Computed values

When body-centered cubic Na(100) grown on hexagonal InN(112̄0) is calculated with r²SCAN+rVV10, the shortest distance across is 2.25 Å and the interface dipole is -2.08 eV. We ran r²SCAN+rVV10 on rhombohedral Pt₂Te₃(0001) grown on orthorhombic Ba₂ZnBi₂(110) and found that its shortest distance across is 3.29 Å and its interface dipole is 2.07 eV. We ran r²SCAN+rVV10 on Fm-3m TiC(100) on Pnma Cs2S(001) and found that its shortest distance across is 2.57 Å and its interface dipole is 2.14 eV. We ran r²SCAN+rVV10 on orthorhombic Ag₃Sn(001) grown on tetragonal NbO₂(100) and found that its shortest distance across is 2.19 Å and its interface dipole is 0.63 eV. We ran r²SCAN+rVV10 on tetragonal FeNi(100) grown on cubic ZnFe₂O₄(110) and found that its shortest distance across is 1.85 Å and its interface dipole is -1.00 eV. We ran r²SCAN+rVV10 on P4/mmm FePt(001) on P-4m2 Ga2AsP(001) [zincblende (100)] and found that its shortest distance across is 2.52 Å and its interface dipole is -0.25 eV. When orthorhombic SrSn(010) grown on cubic K₂O(111) is calculated with r²SCAN+rVV10, the shortest distance across is 2.37 Å and the interface dipole is 2.24 eV. When rhombohedral B₁₃C₂(011̄5) grown on B1 MgO(100) is calculated with r²SCAN+rVV10, the shortest distance across is 1.49 Å and the interface dipole is 2.65 eV. When tetragonal CoSn₂(101) grown on trigonal AgScSe₂(101̄0) is calculated with r²SCAN+rVV10, the shortest distance across is 2.40 Å and the interface dipole is -0.43 eV. We ran r²SCAN+rVV10 on P42/mnm IrO2(110) on P-4m2 HgCdTe2(001) [zincblende (100)] and found that its shortest distance across is 2.02 Å and its interface dipole is 1.53 eV. When TaN(112̄0) [P6̄m2] grown on orthorhombic BaCO₃(100) is calculated with r²SCAN+rVV10, the shortest distance across is 2.12 Å and the interface dipole is 2.09 eV. We ran r²SCAN+rVV10 on P21/m Ta2Se3(10-1) on Pnnm OsSb2(101) and found that its shortest distance across is 2.65 Å and its interface dipole is -0.17 eV. When I4/mcm Ta5Ge3(101) on Cm ScAl3N4(010) [wurtzite (11-20)] is calculated with r²SCAN+rVV10, the shortest distance across is 2.03 Å and the interface dipole is 1.24 eV. We ran r²SCAN+rVV10 on cubic CuBr(100) grown on tetragonal ZnSiAs₂(100), lattice match 3 and found that its shortest distance across is 2.28 Å. We ran r²SCAN+rVV10 on cubic NbN(100) grown on cubic GaP(110) and found that its shortest distance across is 2.58 Å and its interface dipole is -1.85 eV. When hexagonal ZnO(0001)A grown on cubic C(111) is calculated with r²SCAN+rVV10, the shortest distance across is 1.35 Å. We ran r²SCAN+rVV10 on monoclinic CoGe(100) grown on monoclinic BaBiO₃(111) and found that its shortest distance across is 1.81 Å and its interface dipole is 0.24 eV. When rhombohedral MgPSe₃(0001) grown on cubic C(111) is calculated with r²SCAN+rVV10, the shortest distance across is 1.92 Å. We ran r²SCAN+rVV10 on P-3m1 PdTe2(0001) on I-42d ZnSnAs2(110) and found that its shortest distance across is 2.70 Å and its interface dipole is 0.14 eV. When cubic TiN(100) grown on monoclinic Zn₂V₂O₇(021) is calculated with r²SCAN+rVV10, the shortest distance across is 1.88 Å and the interface dipole is -2.72 eV. We ran r²SCAN+rVV10 on orthorhombic SrSn(010) grown on InSe(0001) [P6₃/mmc] and found that its shortest distance across is 3.13 Å and its interface dipole is -2.24 eV. When α-Ti₃SiC₂(0001) grown on InSe(0001) [P6₃/mmc] is calculated with r²SCAN+rVV10, the shortest distance across is 2.44 Å and the interface dipole is -0.35 eV. When hexagonal Nb₅N₆(101̄0) grown on cubic ZnS(100) is calculated with r²SCAN+rVV10, the shortest distance across is 2.22 Å and the interface dipole is -0.58 eV. When NiAs-type RhTe(101̄0) grown on cubic BaSnO₃(110) is calculated with r²SCAN+rVV10, the shortest distance across is 2.23 Å and the interface dipole is 0.07 eV.